{"formula": "TiHfCN", "sg": "P4mm", "xc": "PBEsol+DMFT", "highest long-lived on-site d-electron moment in the paramagnetic (PM) phase [μB]": 0.114, "instantaneous d-shell moment (maximum over sites) [μB]": 1.500}
{"formula": "Hf3VS4Se4", "sg": "Pm", "case": "P(Se) (site 3 of 4), x_P = 25%", "xc": "PBEsol+DMFT", "highest long-lived on-site d-electron moment in the paramagnetic (PM) phase [μB]": 0.379, "instantaneous d-shell moment (maximum over sites) [μB]": 1.805}
{"formula": "HfVS4", "sg": "P-3m1", "case": "Bi(Hf), substituted fraction x = 1/6", "xc": "PBEsol+DMFT", "highest long-lived on-site d-electron moment in the paramagnetic (PM) phase [μB]": 1.060, "instantaneous d-shell moment (maximum over sites) [μB]": 1.975}
{"formula": "CaFe2Ni3", "sg": "P6/mmm", "xc": "PBEsol+DMFT", "highest long-lived on-site d-electron moment in the paramagnetic (PM) phase [μB]": 2.396, "instantaneous d-shell moment (maximum over sites) [μB]": 2.623}
{"formula": "MnPt4Fe2Co3", "sg": "P2/m", "xc": "PBEsol+DMFT", "highest long-lived on-site d-electron moment in the paramagnetic (PM) phase [μB]": 3.456, "instantaneous d-shell moment (maximum over sites) [μB]": 3.649}
{"formula": "TiMnIrGe", "sg": "F-43m", "case": "V(Ti)^×, supercell size: 32 atoms", "xc": "PBEsol+DMFT", "highest long-lived on-site d-electron moment in the paramagnetic (PM) phase [μB]": 1.414, "instantaneous d-shell moment (maximum over sites) [μB]": 2.277}
{"formula": "CoZnSnO4", "sg": "Imma", "xc": "PBEsol+DMFT", "highest long-lived on-site d-electron moment in the paramagnetic (PM) phase [μB]": 2.864, "instantaneous d-shell moment (maximum over sites) [μB]": 2.889}
{"formula": "TiTa2Se4(010)", "sg": "C2/m", "case": "t_film = 8.5 Å", "xc": "PBEsol+DMFT", "highest long-lived on-site d-electron moment in the paramagnetic (PM) phase [μB]": 1.157, "instantaneous d-shell moment (maximum over sites) [μB]": 1.799, "quasiparticle mass enhancement": 1.747}
{"formula": "WMnFeAl", "sg": "F-43m", "xc": "PBEsol+DMFT", "highest long-lived on-site d-electron moment in the paramagnetic (PM) phase [μB]": 0.108, "instantaneous d-shell moment (maximum over sites) [μB]": 1.770, "quasiparticle mass enhancement": 1.215}
{"formula": "InS", "sg": "Pnnm", "case": "Fe substituting for S, 1 in 16", "xc": "PBEsol+DMFT", "highest long-lived on-site d-electron moment in the paramagnetic (PM) phase [μB]": 2.781, "instantaneous d-shell moment (maximum over sites) [μB]": 2.920}
{"formula": "Nb2TaVGe4Sb4", "sg": "I4mm", "xc": "PBEsol+DMFT", "highest long-lived on-site d-electron moment in the paramagnetic (PM) phase [μB]": 0.276, "instantaneous d-shell moment (maximum over sites) [μB]": 1.900, "quasiparticle mass enhancement": 1.145}
{"formula": "Fe5Al8", "sg": "I-43m", "case": "Cr(Fe) (13-fold site), substituted fraction x = 1/10", "xc": "PBEsol+DMFT", "highest long-lived on-site d-electron moment in the paramagnetic (PM) phase [μB]": 2.448, "instantaneous d-shell moment (maximum over sites) [μB]": 2.987}
{"formula": "ScMnRh2(110)", "sg": "Fm-3m", "case": "t_film = 8.7 Å", "xc": "PBEsol+DMFT", "highest long-lived on-site d-electron moment in the paramagnetic (PM) phase [μB]": 4.031, "instantaneous d-shell moment (maximum over sites) [μB]": 4.121}
{"formula": "MoCS", "sg": "Cmc21", "case": "(010) surface, 5.0 Å film", "xc": "PBEsol+DMFT", "highest long-lived on-site d-electron moment in the paramagnetic (PM) phase [μB]": 0.109, "instantaneous d-shell moment (maximum over sites) [μB]": 1.744}
{"formula": "Mn2InTaO6", "sg": "R3", "case": "Tl(In), substituted fraction x = 1/4", "xc": "PBEsol+DMFT", "highest long-lived on-site d-electron moment in the paramagnetic (PM) phase [μB]": 4.838, "instantaneous d-shell moment (maximum over sites) [μB]": 4.854}
{"formula": "RhNi3", "sg": "Pmmn", "case": "(001) surface, 8.8 Å film", "xc": "PBEsol+DMFT", "highest long-lived on-site d-electron moment in the paramagnetic (PM) phase [μB]": 0.553, "instantaneous d-shell moment (maximum over sites) [μB]": 1.245, "quasiparticle mass enhancement": 2.076}
{"formula": "Co2FeIn", "sg": "Immm", "xc": "PBEsol+DMFT", "highest long-lived on-site d-electron moment in the paramagnetic (PM) phase [μB]": 2.652, "instantaneous d-shell moment (maximum over sites) [μB]": 2.833}
{"formula": "FeCo3Ga4", "sg": "P4/mmm", "case": "Al substituting for Ga (next to 4 Co and 4 Fe), 12.5% Al", "xc": "PBEsol+DMFT", "remark": "doubtful: the result may owe much to the strain of another method's geometry", "highest long-lived on-site d-electron moment in the paramagnetic (PM) phase [μB]": 0.770, "instantaneous d-shell moment (maximum over sites) [μB]": 1.841}
{"formula": "Ni4InSn6(001)", "sg": "I-42m", "case": "t_film = 4.7 Å", "xc": "PBEsol+DMFT", "highest long-lived on-site d-electron moment in the paramagnetic (PM) phase [μB]": 0.048, "instantaneous d-shell moment (maximum over sites) [μB]": 0.959, "quasiparticle mass enhancement": 1.173}
{"formula": "MnAl", "sg": "Pm-3m", "case": "Be(Mn), x_Be = 25%", "xc": "PBEsol+DMFT", "highest long-lived on-site d-electron moment in the paramagnetic (PM) phase [μB]": 1.511, "instantaneous d-shell moment (maximum over sites) [μB]": 2.318}
{"formula": "VRu2Si", "sg": "P4/mmm", "case": "Mo substituting for V, 1 in 8", "xc": "PBEsol+DMFT", "highest long-lived on-site d-electron moment in the paramagnetic (PM) phase [μB]": 0.617, "instantaneous d-shell moment (maximum over sites) [μB]": 1.893}
{"formula": "Fe2Co3Ga(10-10)", "sg": "P-3m1", "case": "t_film = 3.4 Å", "xc": "PBEsol+DMFT", "highest long-lived on-site d-electron moment in the paramagnetic (PM) phase [μB]": 2.736, "instantaneous d-shell moment (maximum over sites) [μB]": 2.894}
{"formula": "AlB2-type CrB2", "sg": "P6/mmm", "case": "Zr(Cr), substituted fraction x = 1/8", "xc": "PBEsol+DMFT", "highest long-lived on-site d-electron moment in the paramagnetic (PM) phase [μB]": 1.204, "instantaneous d-shell moment (maximum over sites) [μB]": 2.203}
{"formula": "HfFe2Al", "sg": "P4/mmm", "xc": "PBEsol+DMFT", "highest long-lived on-site d-electron moment in the paramagnetic (PM) phase [μB]": 0.447, "instantaneous d-shell moment (maximum over sites) [μB]": 1.716}
{"formula": "NaMnSi2O6", "sg": "C2/c", "xc": "PBEsol+DMFT", "highest long-lived on-site d-electron moment in the paramagnetic (PM) phase [μB]": 3.908, "instantaneous d-shell moment (maximum over sites) [μB]": 3.979}
{"formula": "Cr4NiGaS8", "sg": "I-4m2", "case": "Bi(S) (next to 3 Cr and 1 Ni), substituted fraction x = 1/16", "xc": "PBEsol+DMFT", "highest long-lived on-site d-electron moment in the paramagnetic (PM) phase [μB]": 3.072, "instantaneous d-shell moment (maximum over sites) [μB]": 3.309}
{"formula": "CaLaCo4", "sg": "F-43m", "xc": "PBEsol+DMFT", "highest long-lived on-site d-electron moment in the paramagnetic (PM) phase [μB]": 0.643, "instantaneous d-shell moment (maximum over sites) [μB]": 1.543}
{"formula": "LaZrCo10", "sg": "Pmmm", "xc": "PBEsol+DMFT", "highest long-lived on-site d-electron moment in the paramagnetic (PM) phase [μB]": 0.710, "instantaneous d-shell moment (maximum over sites) [μB]": 1.596}
{"formula": "NiSe2", "sg": "P-3m1", "case": "2D sheet, 3-layer slab", "xc": "PBEsol+DMFT", "highest long-lived on-site d-electron moment in the paramagnetic (PM) phase [μB]": 0.102, "instantaneous d-shell moment (maximum over sites) [μB]": 1.089, "quasiparticle mass enhancement": 1.142}
{"formula": "Ti3MoC3N", "sg": "R3m", "case": "B(C) (site 1 of 3), substituted fraction x = 1/12", "xc": "PBEsol+DMFT", "highest long-lived on-site d-electron moment in the paramagnetic (PM) phase [μB]": 0.093, "instantaneous d-shell moment (maximum over sites) [μB]": 1.727}
{"formula": "Mn2CrGeS6", "sg": "R3", "case": "V(S)^× (site 2 of 2), supercell size: 30 atoms", "xc": "PBEsol+DMFT", "highest long-lived on-site d-electron moment in the paramagnetic (PM) phase [μB]": 3.627, "instantaneous d-shell moment (maximum over sites) [μB]": 3.792}
{"formula": "Cs2NbI6", "sg": "Fm-3m", "xc": "PBEsol+DMFT", "highest long-lived on-site d-electron moment in the paramagnetic (PM) phase [μB]": 0.990, "instantaneous d-shell moment (maximum over sites) [μB]": 1.748}